ZrSiO4 in I41/amd, B on O's site, with the pure elements as reservoirs by HSE06 (remark: an unsure finite-size correction; not checked against measurements) => defect formation energy ΔH_D,q (q = +5, E_F = E_V) -8.39 eV
Aurivillius-phase SrBi2Ta2O9 in Cmc21, Cr on Ta's site, in the growth that favours it most, with chemical potentials relative to the elements of -4.07 eV for Cr and -7.97 eV for Ta by r2SCAN with HSE06 band edges (remark: not checked against measurements) => defect formation energy ΔH_D,q (q = +1, E_F = E_V) -0.02 eV, defect formation energy ΔH_D,q (q = 0, E_F = E_V) 1.20 eV, defect formation energy ΔH_D,q (q = -1, E_F = E_V) 2.98 eV, defect formation energy ΔH_D,q (q = -2, E_F = E_V) 4.97 eV
rock-salt PbSe in #225, Pb-site Be, optimal growth conditions for doping, Be at -0.55 eV and Pb at 0 eV on a chemical-potential scale where the pure elements are 0 by r2SCAN+rVV10 with HSE06 band edges (remark: not checked against measurements) => defect formation energy ΔH_D,q (q = 0, E_F = E_V) 1.22 eV, ΔH_f (E_F = E_VBM + E_g/2) 1.22 eV
Y₃Al₅O₁₂ garnet, Pd at an interstitial site, optimal growth conditions for doping, Pd at 0 eV on a chemical-potential scale where the pure element is 0 by r2SCAN with HSE06 band edges (remark: a lower state may be missing; not checked against measurements) => defect formation energy ΔH_D,q (q = +2, E_F = E_V) 0.25 eV, defect formation energy ΔH_D,q (q = +1, E_F = E_V) 2.93 eV, defect formation energy ΔH_D,q (q = 0, E_F = E_V) 6.30 eV, ΔH_f (E_F = E_VBM + E_g/2) 6.05 eV
ordered GeSe₀.₇₅S₀.₂₅ in #2, Ge-site Bi, ordered-alloy host, defect on the 2i Wyckoff position with 1 S and 2 Se neighbours (mean distance 2.53 Å), growth extreme that favours the defect, μ_Bi − μ_Bi(elemental) = -0.37 eV, μ_Ge − μ_Ge(elemental) = 0 eV by r2SCAN+rVV10 with HSE06 band edges (remark: not checked against measurements) => defect formation energy ΔH_D,q (q = +1, E_F = E_V) -0.15 eV, defect formation energy ΔH_D,q (q = -1, E_F = E_V) 2.15 eV, ΔH_f (E_F = E_VBM + E_g/2) 0.58 eV
1T-HfS2 in P-3m1, interstitial Mn, in the growth that favours it most, with chemical potentials relative to the elements of -0.48 eV for Mn by r2SCAN+rVV10 with HSE06 band edges (remark: a lower state may be missing; the defect may not keep this charge in a larger cell; not checked against measurements) => defect formation energy ΔH_D,q (q = +3, E_F = E_V) -2.71 eV
ordered Mg₀.₅Zn₀.₅Se in #115, Fe at an interstitial site, chemically ordered alloy, growth conditions giving the lowest formation energy, Δμ(Fe) = 0 eV with respect to elemental Fe by r2SCAN+rVV10 with HSE06 band edges (remark: a lower state may be missing; an unsure finite-size correction; not checked against measurements) => defect formation energy ΔH_D,q (q = +3, E_F = E_V) -0.72 eV
BN in F-43m, Pt on B's site, with the pure elements as reservoirs by HSE06 (remark: a hybrid suits this metal reservoir poorly; not checked against measurements) => defect formation energy ΔH_D,q (q = -2, E_F = E_V) 21.38 eV
wurtzite CdSe in P63mc, Ir on Cd's site, in the growth that favours it most, with chemical potentials relative to the elements of 0 eV for Ir and -0.83 eV for Cd by r2SCAN+rVV10 with HSE06 band edges (remark: the defect may not keep this charge in a larger cell; not checked against measurements) => defect formation energy ΔH_D,q (q = +3, E_F = E_V) 1.79 eV
GaAl7N8 in Cm, K on Ga's site, an ordered alloy, with the pure elements as reservoirs by HSE06 (remark: not checked against measurements) => defect formation energy ΔH_D,q (q = -2, E_F = E_V) 11.96 eV
rhombohedral LaAlO3 in R-3c, interstitial Co, in the growth that favours it most, with chemical potentials relative to the elements of 0 eV for Co by r2SCAN with HSE06 band edges (remark: a lower state may be missing; the defect may not keep this charge in a larger cell; an unsure finite-size correction; not checked against measurements) => defect formation energy ΔH_D,q (q = +4, E_F = E_V) -1.04 eV
ordered Ga₀.₂₅Al₀.₇₅P in #215, Al-site C, atomically ordered alloy, growth limit most favourable to defect formation, carbon and aluminum chemical potentials of 0 and -1.49 eV, respectively, measured from the elements by r2SCAN with HSE06 band edges (remark: not checked against measurements) => defect formation energy ΔH_D,q (q = +1, E_F = E_V) 2.33 eV, defect formation energy ΔH_D,q (q = 0, E_F = E_V) 3.95 eV, defect formation energy ΔH_D,q (q = -1, E_F = E_V) 5.80 eV, ΔH_f (E_F = E_VBM + E_g/2) 3.48 eV
ordered In₀.₂₅Al₀.₇₅P in #215, In-site Zn, atomically ordered alloy, growth limit most favourable to defect formation, zinc and indium chemical potentials of -0.2 and -0.36 eV, respectively, measured from the elements by r2SCAN with HSE06 band edges (remark: not checked against measurements) => defect formation energy ΔH_D,q (q = +1, E_F = E_V) 1.54 eV, defect formation energy ΔH_D,q (q = 0, E_F = E_V) 1.15 eV, defect formation energy ΔH_D,q (q = -1, E_F = E_V) 1.34 eV, ΔH_f (E_F = E_VBM + E_g/2) 0.14 eV
ordered Mg₀.₁₂₅Zn₀.₈₇₅Se in #216, Se-site Ge, ordered alloy, 16e site, CN = 4 (Zn), mean bond 2.47 Å, μ_i set to the pure elemental phases by HSE06 (remark: not checked against measurements) => defect formation energy ΔH_D,q (q = -1, E_F = E_V) 5.61 eV, defect formation energy ΔH_D,q (q = -2, E_F = E_V) 7.76 eV
ordered Ga₀.₈₇₅Al₀.₁₂₅As in #216, Al-site W, atomically ordered alloy, growth limit most favourable to defect formation, tungsten and aluminum chemical potentials of 0 and -1.09 eV, respectively, measured from the elements by r2SCAN with HSE06 band edges (remark: not converged with the cell's size; not checked against measurements) => defect formation energy ΔH_D,q (q = +2, E_F = E_V) 2.12 eV
Dy₂O₃ in #206, O-site C, Δμ_C = 0 eV, Δμ_O = 0 eV, relative to the elemental phases by r2SCAN with HSE06 band edges (remark: the guest's 4f shell is frozen; not checked against measurements) => defect formation energy ΔH_D,q (q = +3, E_F = E_V) 0.77 eV
ZrO₂ in #29, Zr-site Nb, using elemental reference phases for the atomic chemical potentials by HSE06 (remark: an unsure finite-size correction; a hybrid suits this metal reservoir poorly; not checked against measurements) => defect formation energy ΔH_D,q (q = -5, E_F = E_V) 28.67 eV
rutile MgF₂ in #136, Ag at an interstitial site, optimal growth conditions for doping, Ag at 0 eV on a chemical-potential scale where the pure element is 0 by r2SCAN with HSE06 band edges (remark: a lower state may be missing; an unsure finite-size correction; the guest may have taken a host atom's site; not checked against measurements) => defect formation energy ΔH_D,q (q = +2, E_F = E_V) -2.99 eV
orthorhombic Sb₂Se₃, Na at an interstitial site, optimal growth conditions for doping, Na at -2.04 eV on a chemical-potential scale where the pure element is 0 by r2SCAN+rVV10 with HSE06 band edges (remark: a lower state may be missing; not checked against measurements) => defect formation energy ΔH_D,q (q = +1, E_F = E_V) 0.04 eV, ΔH_f (E_F = E_VBM + E_g/2) 0.75 eV
ordered Mg₀.₅Zn₀.₅O in #26, Ta at an interstitial site, chemically ordered alloy, growth conditions giving the lowest formation energy, Δμ(Ta) = -3.13 eV with respect to elemental Ta by r2SCAN with HSE06 band edges (remark: a lower state may be missing; an unsure finite-size correction; the host itself is unstable; the chemical potentials are unsure; not checked against measurements) => defect formation energy ΔH_D,q (q = +5, E_F = E_V) -5.73 eV
wurtzite BeO in #186, Ta at an interstitial site, optimal growth conditions for doping, Ta at 0 eV on a chemical-potential scale where the pure element is 0 by r2SCAN with HSE06 band edges (remark: a lower state may be missing; not converged with the cell's size; not checked against measurements) => defect formation energy ΔH_D,q (q = -2, E_F = E_V) 30.72 eV
BiSbTe₃ in #10, O at an interstitial site, chemically ordered alloy, growth conditions giving the lowest formation energy, Δμ(O) = -2.2 eV with respect to elemental O by r2SCAN+rVV10 with HSE06 band edges (remark: an unsure finite-size correction; a lower state may be missing; not checked against measurements) => defect formation energy ΔH_D,q (q = 0, E_F = E_V) 1.48 eV, defect formation energy ΔH_D,q (q = -2, E_F = E_V) 2.01 eV, ΔH_f (E_F = E_VBM + E_g/2) 1.40 eV
wurtzite CdS in #186, S-site Te, optimal growth conditions for doping, Te at 0 eV and S at -0.54 eV on a chemical-potential scale where the pure elements are 0 by r2SCAN+rVV10 with HSE06 band edges (remark: not checked against measurements) => defect formation energy ΔH_D,q (q = +2, E_F = E_V) 0.43 eV, defect formation energy ΔH_D,q (q = 0, E_F = E_V) 0.25 eV, ΔH_f (E_F = E_VBM + E_g/2) 0.25 eV
ordered AlSb₀.₅As₀.₅ in #115, Al-site Ge, atomically ordered alloy, growth limit most favourable to defect formation, germanium and aluminum chemical potentials of 0 and -0.48 eV, respectively, measured from the elements by r2SCAN+rVV10 with HSE06 band edges (remark: not checked against measurements) => defect formation energy ΔH_D,q (q = +1, E_F = E_V) 0.01 eV, defect formation energy ΔH_D,q (q = -1, E_F = E_V) 2.71 eV, ΔH_f (E_F = E_VBM + E_g/2) 0.68 eV